monoclinic HgAg2I3Br (space group Cm, #8) / r2SCAN with spin–orbit coupling / valence split off energy 0.57 eV / valence spin splitting 0.00 meV / valence spin splitting coefficient α 0.13 eV Å / conduction spin splitting 0.00 meV / conduction spin splitting coefficient α 0.15 eV Å
cubic Ca6Ge2NF (space group Fm-3m, #225) / r2SCAN with spin–orbit coupling / valence split off energy 0.14 eV / valence spin splitting 0.00 meV / valence spin splitting coefficient α 0.00 eV Å / conduction spin splitting 0.00 meV / conduction spin splitting coefficient α 0.00 eV Å
hexagonal BaCl2 (space group P-62m, #189) / r2SCAN with spin–orbit coupling / valence split off energy 0.18 eV / valence spin splitting 0.00 meV / conduction spin splitting 0.00 meV
tetragonal ordered CaTe0.2Se0.8 (space group I4/m, #87) / r2SCAN with spin–orbit coupling / valence split off energy 0.53 eV / valence spin splitting 0.00 meV / valence spin splitting coefficient α 0.00 eV Å / conduction spin splitting 0.00 meV / conduction spin splitting coefficient α 0.00 eV Å
monoclinic Cd3Se2S (space group Cc, #9) / r2SCAN with spin–orbit coupling / valence split off energy 0.26 eV / valence spin splitting 0.00 meV / conduction spin splitting 0.00 meV
trigonal Ba2TeI2 (space group P-3m1, #164) / r2SCAN with spin–orbit coupling / valence split off energy 0.79 eV / valence spin splitting 0.00 meV / valence spin splitting coefficient α 0.00 eV Å / conduction spin splitting 0.00 meV / conduction spin splitting coefficient α 0.00 eV Å
orthorhombic CuLaCaSe3 (space group Cmcm, #63) / r2SCAN with spin–orbit coupling / valence split off energy 0.15 eV / valence spin splitting 0.00 meV / valence spin splitting coefficient α 0.00 eV Å / conduction spin splitting 0.00 meV / conduction spin splitting coefficient α 0.00 eV Å
rhombohedral YNaTe2 (space group R-3m, #166) / r2SCAN with spin–orbit coupling / valence split off energy 0.90 eV / valence spin splitting 0.00 meV / valence spin splitting coefficient α 0.00 eV Å / conduction spin splitting 0.00 meV / conduction spin splitting coefficient α 0.00 eV Å
trigonal ZnSrAsH (space group P3m1, #156) / r2SCAN with spin–orbit coupling / valence split off energy 0.23 eV / valence spin splitting 0.00 meV / valence spin splitting coefficient α 0.20 eV Å / conduction spin splitting 0.00 meV / conduction spin splitting coefficient α 0.08 eV Å
cubic Sr6Ge2NF (space group Fm-3m, #225) / r2SCAN with spin–orbit coupling / valence split off energy 0.14 eV / valence spin splitting 0.00 meV / valence spin splitting coefficient α 0.00 eV Å / conduction spin splitting 0.00 meV / conduction spin splitting coefficient α 0.00 eV Å
AgInGeSe4 (space group I-4) / r2SCAN with spin–orbit coupling / valence split off energy 0.27 eV / valence spin splitting 0.00 meV / valence spin splitting coefficient α 0.06 eV Å / conduction spin splitting 0.00 meV
monoclinic Zr2ThCa3N6 (space group C2/m, #12) / r2SCAN with spin–orbit coupling / valence split off energy 0.14 eV / valence spin splitting 0.00 meV / valence spin splitting coefficient α 0.00 eV Å / conduction spin splitting 0.00 meV / conduction spin splitting coefficient α 0.00 eV Å
monoclinic Be2ZnSe3 (space group Cc, #9) / r2SCAN with spin–orbit coupling / valence split off energy 0.41 eV / valence spin splitting 1 meV / valence spin splitting coefficient α 0.06 eV Å / conduction spin splitting 0.00 meV
tetragonal Ca2Sr2As2O (space group I4/mmm, #139) / r2SCAN with spin–orbit coupling / valence split off energy 0.24 eV / valence spin splitting 0.00 meV / valence spin splitting coefficient α 0.00 eV Å / conduction spin splitting 0.00 meV / conduction spin splitting coefficient α 0.00 eV Å
rhombohedral In3PtK3O8 (space group R-3m, #166) / r2SCAN with spin–orbit coupling / valence split off energy 0.33 eV / valence spin splitting 0.00 meV / valence spin splitting coefficient α 0.00 eV Å / conduction spin splitting 0.00 meV / conduction spin splitting coefficient α 0.00 eV Å
monoclinic Na6Cl5F (space group C2/m, #12) / r2SCAN with spin–orbit coupling / valence split off energy 0.10 eV / valence spin splitting 0.00 meV / valence spin splitting coefficient α 0.00 eV Å / conduction spin splitting 0.00 meV / conduction spin splitting coefficient α 0.00 eV Å
orthorhombic ZnMgBaS3 (space group Cmcm, #63) / r2SCAN with spin–orbit coupling / valence split off energy 0.11 eV / valence spin splitting 0.00 meV / valence spin splitting coefficient α 0.00 eV Å / conduction spin splitting 0.00 meV / conduction spin splitting coefficient α 0.00 eV Å
In8As7P (space group F-43m) / r2SCAN with spin–orbit coupling / valence split off energy 0.31 eV / valence spin splitting 0.00 meV / conduction spin splitting 0.00 meV
cubic SrBa2TeO6 (space group Fm-3m, #225) / r2SCAN with spin–orbit coupling / valence split off energy 0.018 eV / valence spin splitting 0.00 meV / valence spin splitting coefficient α 0.00 eV Å / conduction spin splitting 0.00 meV / conduction spin splitting coefficient α 0.00 eV Å
orthorhombic GaMgYS4 (space group Imma, #74) / r2SCAN with spin–orbit coupling / valence split off energy 0.091 eV / valence spin splitting 0.00 meV / valence spin splitting coefficient α 0.00 eV Å / conduction spin splitting 0.00 meV / conduction spin splitting coefficient α 0.00 eV Å
triclinic GaCuI3Br (space group P1, #1) / r2SCAN with spin–orbit coupling / valence split off energy 0.31 eV / valence spin splitting 8 meV / valence spin splitting coefficient α 0.18 eV Å / conduction spin splitting 8 meV / conduction spin splitting coefficient α 0.21 eV Å
tetragonal ordered Cd0.5Zn0.5SiAs2 (space group I-4, #82) / r2SCAN with spin–orbit coupling / valence split off energy 0.29 eV / valence spin splitting 6 meV / valence spin splitting coefficient α 0.26 eV Å / conduction spin splitting 0.00 meV
cubic U3PbCs4S12 (space group Im-3m, #229) / r2SCAN with spin–orbit coupling / valence split off energy 0.045 eV / valence spin splitting 0.00 meV / valence spin splitting coefficient α 0.00 eV Å / conduction spin splitting 0.00 meV / conduction spin splitting coefficient α 0.00 eV Å
Sc2MgS4 thiospinel / r2SCAN with spin–orbit coupling / valence split off energy 0.092 eV / valence spin splitting 0.00 meV / valence spin splitting coefficient α 0.00 eV Å / conduction spin splitting 0.00 meV / conduction spin splitting coefficient α 0.00 eV Å
triclinic PdLi2P4O12 (space group P-1, #2) / r2SCAN with spin–orbit coupling / valence split off energy 0.35 eV / valence spin splitting 0.00 meV / valence spin splitting coefficient α 0.00 eV Å / conduction spin splitting 0.00 meV / conduction spin splitting coefficient α 0.00 eV Å
trigonal Ca3SeS2 (space group P-3m1, #164) / r2SCAN with spin–orbit coupling / valence split off energy 0.25 eV / valence spin splitting 0.00 meV / valence spin splitting coefficient α 0.00 eV Å / conduction spin splitting 0.00 meV / conduction spin splitting coefficient α 0.00 eV Å
BaMgBiH (space group P3m1) / r2SCAN with spin–orbit coupling / valence split off energy 1.61 eV / valence spin splitting 0.00 meV / conduction spin splitting 20 meV / conduction spin splitting coefficient α 0.65 eV Å
antiperovskite Sr3PN (space group Pm-3m, #221) / r2SCAN with spin–orbit coupling / valence split off energy 0.008 eV / valence spin splitting 0.00 meV / valence spin splitting coefficient α 0.00 eV Å / conduction spin splitting 0.00 meV / conduction spin splitting coefficient α 0.00 eV Å
monoclinic SnLi2Se3 (space group Cc, #9) / r2SCAN with spin–orbit coupling / valence split off energy 0.34 eV / valence spin splitting 0.00 meV / valence spin splitting coefficient α 0.08 eV Å / conduction spin splitting 0.00 meV / conduction spin splitting coefficient α 0.09 eV Å
monoclinic Ga2MgTe2Se2 (space group C2, #5) / r2SCAN with spin–orbit coupling / valence split off energy 0.64 eV / valence spin splitting 0.00 meV / valence spin splitting coefficient α 0.11 eV Å / conduction spin splitting 0.00 meV / conduction spin splitting coefficient α 0.23 eV Å
CsPaSe3 (space group Pm-3m) / r2SCAN with spin–orbit coupling / valence split off energy 0.21 eV / valence spin splitting 0.00 meV / valence spin splitting coefficient α 0.00 eV Å / conduction spin splitting 0.00 meV / conduction spin splitting coefficient α 0.00 eV Å
orthorhombic SrLiSb (space group Pnma, #62) / r2SCAN with spin–orbit coupling / valence split off energy 0.62 eV / valence spin splitting 0.00 meV / valence spin splitting coefficient α 0.00 eV Å / conduction spin splitting 0.00 meV / conduction spin splitting coefficient α 0.00 eV Å